Calculated properties

formula; system; functional; remark; initial-state ΔBE(O 1s) vs. the O mean in the defect-free film [eV]; defect-induced initial-state shift in the O 1s binding energy of the same atom [eV]
InGaZnO₄ (amorphous, quench rate = 270 K/ps); "O atom (bonded to 1 In, 1 Ga and 2 Zn; 3.66 Å from the defect) at an O vacancy (charge 0; the missing O was bonded to 1 In and 2 Zn; nearest metals Zn at 1.4 Å, In at 1.7 Å, Zn at 1.8 Å, In at 3.2 Å and Zn at 3.5 Å)"; r²SCAN; "not checked against measurements; a learned potential made the glass; the structure isn't a minimum in HSE06; with the core hole its sign may differ"; 0.12; -0.08